DFT-HSE06 run on CsCrTe2 in R-3m, rhombohedral finished: calculated widest gap near the Fermi level = 0.836 eV, calculated gap between filled and empty levels = 0.836 eV, largest spin moment on one atom = 3.538 μB
DFT-HSE06 run on BaBAsO5 in P3121, neutral O vacancy (next to 1 As), 24-atom cell, from the pure elements finished: formation energy = 2.09 eV
DFT-PBEsol run on Ga6AlAs7 in C2, neutral Ga-on-As antisite (site 1 of 4), 56-atom cell, from the pure elements (remark: doubtful) finished: formation energy = 2.20 eV
DFT-r2SCAN run on Pd8AuIn2 in C2/m, monoclinic, (110) surface, 7.7 Å thick film finished: density of states within about 0.2 eV of the Fermi level = 0.518 states/eV per atom
MACE-MPA-0 (machine-learned potential) run on Co3Pd5Ni2 in P3m1 finished: shear modulus (Hill average) = 64.29 GPa, Young's modulus (Hill average) = 170.9 GPa, elastic constant C11 = 268.3 GPa, elastic constant C12 = 141.3 GPa, elastic constant C13 = 98.83 GPa, elastic constant C33 = 288.9 GPa
DFT-HSE06 run on CsHfTe2 in R3m, rhombohedral finished: calculated band gap = 0.00 eV
DFT-r2SCAN run on SrMgZn in P4/nmm, tetragonal, (001) surface, 8.0 Å thick film finished: surface energy = 0.40 J/m2
DFT-PBEsol run on Sr3V2O8 in R-3m, rhombohedral, H-on-O substitution (2-fold site), 1-in-16 replacement finished: net spin moment of the cell = 1 μB, largest spin moment on one atom = 0.572 μB
DFT-HSE06 run on KNa3Ag2SbBi in Pm, monoclinic finished: formation energy = -0.38 eV/atom
r2SCAN+SOC run on Y2AgCu4Ga3 in C222, orthorhombic, Sn-on-Ga substitution (4-fold site), 1-in-9 replacement (remark: doubtful: it includes the strain energy of another functional's geometry) finished: substitution energy = -0.06 eV
DFT-r2SCAN run on Rh4Co in R-3m, rhombohedral, (11-20) surface, 7.9 Å thick film finished: work function = 4.34 eV
HISS run on Ag2CuAl2 in R3m finished: calculated band gap = 0.00 eV